First-principles data

| compound | symmetry | observed | method | result |
|---|---|---|---|---|
| ScYAl2N4 | R3m | - | DFT-PBEsol | computed Eg (direct) 1.177 eV |
| W | Im-3m | shear modulus = 152 GPa (single crystal, same in all crystal directions), Young's modulus = 415 GPa (bcc), C11 = 502 GPa (single crystal, 298 K), C12 = 198 GPa (bcc, single crystal, 298 K) | DFT-PBEsol | DOS near EF (about ±0.2 eV) 0.450 states/eV per atom; average vF 8.221 10⁵ m/s; Hill shear modulus 157.3 GPa; Young's modulus (Voigt–Reuss–Hill average) 406.8 GPa; C11 547.7 GPa; C12 216.9 GPa |